Calculated properties

orthorhombic scandium aluminum nitride (ScAlN2) in Pmc21 / PET-MAD-S 1.6 (machine-learned potential) (remark: doubtful: it relaxed to a cell whose proportions differ from the given one's by over 8%) / formation energy per atom -1.75 eV/atom
rhombohedral lutetium scandium fluoride (LuSc2F9) in R-3 / r²SCAN / formation energy per atom -4.22 eV/atom
tetragonal LuBiO2I2 in P4mm / r2SCAN+D3(BJ) / formation energy per atom -2.13 eV/atom
tetragonal calcium hafnium antimonide (CaHfSb) in P4/nmm / r²SCAN / formation energy per atom -0.80 eV/atom
cubic sodium scandium oxide (Na3ScO3) in Pm-3m / GGA-PBEsol / formation energy per atom -2.10 eV/atom
tetragonal Ir-Pt-Cu compound IrPtCu in P4/nmm / GGA-PBEsol / formation energy per atom -0.04 eV/atom
rhombohedral strontium calcium bromide (SrCaBr2) in R-3m / r²SCAN / formation energy per atom -1.66 eV/atom
stannite Cu2ZnSiTe4 in I-42m / GGA-PBEsol / formation energy per atom -0.14 eV/atom
monoclinic NbPt2S3Se3 in Cm / rVV10 / formation energy per atom -0.52 eV/atom
tetragonal calcium zinc silicide (CaZnSi) in I41md / r²SCAN / formation energy per atom -0.46 eV/atom
tetragonal calcium tantalum oxide (CaTaO3) in P4/mbm / MACE-MPA-0 (machine-learned potential) / formation energy per atom -2.96 eV/atom
orthorhombic Fe-Ru-Al compound Fe3RuAl8 in Immm / DFT-LDA / formation energy per atom -0.48 eV/atom
tetragonal YTeBr in P4/nmm / MS2 / formation energy per atom -1.66 eV/atom
orthorhombic Nb3VCN2 in Immm / r2SCAN+rVV10 / formation energy per atom -0.99 eV/atom
triclinic Al2In2P2AsSb in P1 / SOGGA / formation energy per atom -0.21 eV/atom
hexagonal BaZnOTe in P63mc / MACE-MPA-0+D3(BJ) (machine-learned potential) / formation energy per atom -1.72 eV/atom